{"compound": "CdI2-type vanadium ditelluride", "system": "-1.5% biaxial strain in the (0001) plane", "method": "rev-vdW-DF2", "remark": "doubtful", "magnetocrystalline anisotropy (positive for an easy axis) [meV/atom]": -0.188}
{"compound": "CoRu2Ag", "space_group": "P4/mmm", "system": "on the lattice of CoRu2Cu", "method": "DFT-PBEsol", "remark": "doubtful", "magnetocrystalline anisotropy (positive for an easy axis) [meV/atom]": -0.023, "magnetocrystalline anisotropy per volume (positive for an easy axis) [MJ/m³]": -0.309}
{"compound": "NbRuCo4", "space_group": "F-43m", "method": "DFT (LDA)", "remark": "doubtful", "magnetocrystalline anisotropy (positive for an easy axis) [meV/atom]": 0.000, "magnetocrystalline anisotropy per volume (positive for an easy axis) [MJ/m³]": 0.000, "orbital moment of the most magnetic element [μB]": 0.052}
{"compound": "MnCu3Te4", "space_group": "P-43m", "method": "DFT-PBEsol", "remark": "doubtful", "magnetocrystalline anisotropy (positive for an easy axis) [meV/atom]": 0.000}
{"compound": "MnCuS2", "space_group": "R-3m", "method": "DFT-PBEsol", "remark": "doubtful", "magnetocrystalline anisotropy (positive for an easy axis) [meV/atom]": -0.104, "magnetocrystalline anisotropy per volume (positive for an easy axis) [MJ/m³]": -1.066}
{"compound": "Fe3Al", "space_group": "Fm-3m", "measured": "magnetic anisotropy constant -0.008 MJ/m³ (D03, 300 K, ordered)", "method": "DFT (LDA)", "remark": "doubtful", "magnetocrystalline anisotropy (positive for an easy axis) [meV/atom]": 0.000, "magnetocrystalline anisotropy per volume (positive for an easy axis) [MJ/m³]": 0.000, "orbital moment of the most magnetic element [μB]": 0.018}
{"compound": "Fe2CrCSn", "space_group": "P4/mmm", "system": "+2% biaxial strain in the (001) plane", "method": "DFT-PBEsol", "remark": "doubtful", "magnetocrystalline anisotropy (positive for an easy axis) [meV/atom]": 0.015, "magnetocrystalline anisotropy per volume (positive for an easy axis) [MJ/m³]": 0.204}
{"compound": "FeRu2", "space_group": "I4/mmm", "method": "DFT-PBEsol", "remark": "doubtful", "magnetocrystalline anisotropy (positive for an easy axis) [meV/atom]": -0.050, "magnetocrystalline anisotropy per volume (positive for an easy axis) [MJ/m³]": -0.636}
{"compound": "BaMnAs", "space_group": "P4/nmm", "system": "on the lattice of BaMnP", "method": "DFT-PBEsol", "remark": "doubtful", "magnetocrystalline anisotropy (positive for an easy axis) [meV/atom]": 0.130}
{"compound": "CoPt2Pd", "space_group": "P4/mmm", "method": "WC", "remark": "doubtful", "magnetocrystalline anisotropy (positive for an easy axis) [meV/atom]": 0.963, "magnetocrystalline anisotropy per volume (positive for an easy axis) [MJ/m³]": 11.01}
{"compound": "Co2Pd2Pt", "space_group": "I4mm", "system": "on the lattice of Co2Pd2Ni", "method": "DFT-PBEsol", "remark": "doubtful", "magnetocrystalline anisotropy (positive for an easy axis) [meV/atom]": 0.104, "magnetocrystalline anisotropy per volume (positive for an easy axis) [MJ/m³]": 1.368}
{"compound": "CoAg", "space_group": "R-3m", "system": "at 6 GPa", "method": "DFT-PBEsol", "remark": "doubtful", "magnetocrystalline anisotropy (positive for an easy axis) [meV/atom]": -0.095, "magnetocrystalline anisotropy per volume (positive for an easy axis) [MJ/m³]": -1.150}
{"compound": "HfMnCoPt", "space_group": "Pmmm", "method": "DFT-PBEsol", "remark": "doubtful", "magnetocrystalline anisotropy (positive for an easy axis) [meV/atom]": 0.136, "magnetocrystalline anisotropy per volume (positive for an easy axis) [MJ/m³]": 1.531}
{"compound": "RuCoPtPd", "space_group": "Pmmm", "method": "DFT-PBEsol", "remark": "doubtful", "magnetocrystalline anisotropy (positive for an easy axis) [meV/atom]": -0.162, "magnetocrystalline anisotropy per volume (positive for an easy axis) [MJ/m³]": -1.931}
{"compound": "CoPt6Sn", "space_group": "P4/mmm", "system": "+2% biaxial strain in the (001) plane, other dimensions held", "method": "DFT-PBEsol", "remark": "doubtful", "magnetocrystalline anisotropy (positive for an easy axis) [meV/atom]": 0.003, "magnetocrystalline anisotropy per volume (positive for an easy axis) [MJ/m³]": 0.034}
{"compound": "Pt3Ni4Cu", "space_group": "I4/mmm", "system": "at 10 GPa", "method": "rVV10", "remark": "doubtful", "magnetocrystalline anisotropy (positive for an easy axis) [meV/atom]": 0.387, "magnetocrystalline anisotropy per volume (positive for an easy axis) [MJ/m³]": 4.885, "orbital moment of the most magnetic element [μB]": 0.024}
{"compound": "CrPd2Ag", "space_group": "P4/mmm", "system": "at 16 GPa", "method": "DFT-PBEsol", "remark": "doubtful: differences from other cells or methods may come from unequal k-meshes, smearings or other settings", "magnetocrystalline anisotropy (positive for an easy axis) [meV/atom]": -0.002, "magnetocrystalline anisotropy per volume (positive for an easy axis) [MJ/m³]": -0.022}
{"compound": "W2FeB2", "space_group": "P4/mbm", "system": "+1.5% uniaxial strain along [001], other dimensions held", "method": "DFT-PBEsol", "remark": "doubtful", "magnetocrystalline anisotropy (positive for an easy axis) [meV/atom]": 0.105, "magnetocrystalline anisotropy per volume (positive for an easy axis) [MJ/m³]": 1.607}
{"compound": "MnIrCoAl", "space_group": "P4/nmm", "system": "+0.8% uniaxial strain along [001]", "method": "DFT-PBEsol", "remark": "doubtful", "magnetocrystalline anisotropy (positive for an easy axis) [meV/atom]": 0.308, "magnetocrystalline anisotropy per volume (positive for an easy axis) [MJ/m³]": 3.946}
{"compound": "FePt2Pd", "space_group": "Pmmm", "method": "rVV10", "magnetocrystalline anisotropy (positive for an easy axis) [meV/atom]": -0.290, "magnetocrystalline anisotropy per volume (positive for an easy axis) [MJ/m³]": -3.064, "orbital moment of the most magnetic element [μB]": 0.074, "Poisson's ratio (Hill average)": 0.344, "longitudinal speed of sound in a polycrystal [km/s]": 4.350, "transverse speed of sound in a polycrystal [km/s]": 2.121}
{"compound": "Fe2Sb3", "space_group": "R-3c", "system": "+1.5% biaxial strain in the (0001) plane, other dimensions held", "method": "rVV10", "remark": "doubtful: the run may have ended in a false, metastable or unconverged electronic or spin state", "magnetocrystalline anisotropy (positive for an easy axis) [meV/atom]": 0.066, "magnetocrystalline anisotropy per volume (positive for an easy axis) [MJ/m³]": 0.506}
{"compound": "CrAu2", "space_group": "I4/mmm", "system": "+2.4% uniaxial strain along [001]", "method": "DFT-PBEsol", "remark": "doubtful", "magnetocrystalline anisotropy (positive for an easy axis) [meV/atom]": 0.089, "magnetocrystalline anisotropy per volume (positive for an easy axis) [MJ/m³]": 0.878}
{"compound": "HfFe6Ir", "space_group": "P4/mmm", "method": "DFT-PBEsol", "remark": "doubtful", "magnetocrystalline anisotropy (positive for an easy axis) [meV/atom]": -0.118, "magnetocrystalline anisotropy per volume (positive for an easy axis) [MJ/m³]": -1.510}
{"compound": "Fe7InN2", "space_group": "P4/mmm", "method": "DFT-PBEsol", "remark": "doubtful", "magnetocrystalline anisotropy (positive for an easy axis) [meV/atom]": 0.026, "magnetocrystalline anisotropy per volume (positive for an easy axis) [MJ/m³]": 0.390}
{"compound": "L12 FePt3", "space_group": "Pm-3m", "system": "+1.6% biaxial strain in the (001) plane, other dimensions held", "measured": "FePt3 (chemically disordered, Fm-3m): magnetic anisotropy constant 0.006 MJ/m³ (film, uniaxial Ku, disordered by ion irradiation)", "method": "DFT-PBEsol", "remark": "not the ground state; doubtful", "magnetocrystalline anisotropy (positive for an easy axis) [meV/atom]": -0.133, "magnetocrystalline anisotropy per volume (positive for an easy axis) [MJ/m³]": -1.438, "orbital moment of the most magnetic element [μB]": 0.078}
{"compound": "Co2PtNi3", "space_group": "P3m1", "method": "DFT-PBEsol", "remark": "doubtful", "magnetocrystalline anisotropy (positive for an easy axis) [meV/atom]": 0.275, "magnetocrystalline anisotropy per volume (positive for an easy axis) [MJ/m³]": 3.842}
{"compound": "CoRu2Fe", "space_group": "P4/mmm", "method": "DFT-PBEsol", "remark": "doubtful", "magnetocrystalline anisotropy (positive for an easy axis) [meV/atom]": 0.001, "magnetocrystalline anisotropy per volume (positive for an easy axis) [MJ/m³]": 0.019}
{"compound": "MnNi2Al4", "space_group": "R-3m", "system": "on the lattice of MnPt2Al4", "method": "DFT-PBEsol", "remark": "doubtful", "magnetocrystalline anisotropy (positive for an easy axis) [meV/atom]": -0.032, "magnetocrystalline anisotropy per volume (positive for an easy axis) [MJ/m³]": -0.344}
{"compound": "TiFe4Ir", "space_group": "F-43m", "system": "-2.4% uniaxial strain along [001]", "method": "DFT-PBEsol", "remark": "doubtful", "magnetocrystalline anisotropy (positive for an easy axis) [meV/atom]": 0.024, "magnetocrystalline anisotropy per volume (positive for an easy axis) [MJ/m³]": 0.332}
{"compound": "Fe2Co3PtNi2", "space_group": "Cmmm", "method": "DFT (LDA)", "remark": "doubtful", "magnetocrystalline anisotropy (positive for an easy axis) [meV/atom]": 0.019, "magnetocrystalline anisotropy per volume (positive for an easy axis) [MJ/m³]": 0.282}
{"compound": "CoNiAgCu", "space_group": "Pmm2", "system": "+1% uniaxial strain along [001], other dimensions held", "method": "DFT-PBEsol", "remark": "doubtful: differences from other cells or methods may come from unequal k-meshes, smearings or other settings", "magnetocrystalline anisotropy (positive for an easy axis) [meV/atom]": 0.060, "magnetocrystalline anisotropy per volume (positive for an easy axis) [MJ/m³]": 0.780}
{"compound": "Fe3PtNi2", "space_group": "P3m1", "system": "on the lattice of Ru3PtNi2", "method": "DFT (LDA)", "remark": "doubtful", "magnetocrystalline anisotropy (positive for an easy axis) [meV/atom]": 0.094, "magnetocrystalline anisotropy per volume (positive for an easy axis) [MJ/m³]": 1.205}